Computed values

Compound; Symmetry; Theory; Electronic permittivity; Lowest optical vibration at Γ [cm⁻¹]; Highest vibration at Γ, with the longitudinal shift [cm⁻¹]
InGa7N8; No. 8; r2SCANh; 5.38; 118; 741